Computed values

formula, case, method, remark, result
4H-SiC(0001) with single-bilayer steps and hydrogen passivation everywhere but the reaction site, "reaction SiH2Cl* + H* → SiH2* + HCl(g) (elimination from an adsorbed fragment; the group's Cl leaves with the other site's H, and its Si atom bonds to that site) at two neighbouring atoms of a step's edge (C-SiH2Cl and C-H), A = 2.62 nm² per surface cell", rev-vdW-DF2//r²SCAN+rVV10, not checked against measurements; a higher saddle may lie on the way; the reference surface relaxed to a lower form; the saddle covers only part of the step, E_a 3.19 eV; reverse barrier from the adsorbed products 0.31 eV
α-cristobalite SiO2(101) with 4.9 single Si-OH groups per nm², "reaction O-H* + O-HfCl3* → (O)2HfCl2* + HCl (later ligand exchange; following O-H* + HfCl4 → O-HfCl3* + HCl; the grafted Hf is bonded to one O and one OH of the surface), A = 1.63 nm² per surface cell", r²SCAN+rVV10, -, Bader atomic charge Q(O) of the reacting atom in the transition-state structure -1.48 e; Bader atomic charge Q(H) of the reacting atom in the transition-state structure 0.49 e; Bader atomic charge Q(Hf) of the reacting atom in the transition-state structure 2.57 e; Bader atomic charge Q(Cl) of the reacting atom in the transition-state structure -0.55 e